r²SCAN predicts that orthorhombic ZnGaON (Pmc2_1, orthorhombic) has a per-atom electron population of the occupied O(2p) states of 5.1, a DOS-weighted average of E − E_VBM over occupied O 2p states of -4.50 eV, a per-atom electron population of the occupied N(2p) states of 4.6 and a DOS-weighted average of E − E_VBM over occupied N 2p states of -2.93 eV.
r²SCAN+U predicts that trigonal NiAlIrO6 (P-31c, trigonal) has a per-atom electron population of the occupied O(2p) states of 4.9 and a barycentre of the filled part of the O 2p band referenced to the Fermi energy of -3.55 eV.
r²SCAN predicts that orthorhombic Y3Rh (Pnma, orthorhombic) has a per-atom electron population of the occupied Y(4d) states of 2.0, a barycentre of the filled part of the Y 4d band referenced to the Fermi energy of -1.52 eV, a per-atom electron population of the occupied Rh(4d) states of 8.4 and a barycentre of the filled part of the Rh 4d band referenced to the Fermi energy of -2.68 eV.
r²SCAN gives rhombohedral YTi2Rh4Al (R-3m, rhombohedral) a per-atom electron population of the occupied Al(3p) states of 2.2 and a barycentre of the filled part of the Al 3p band referenced to the Fermi energy of -3.97 eV.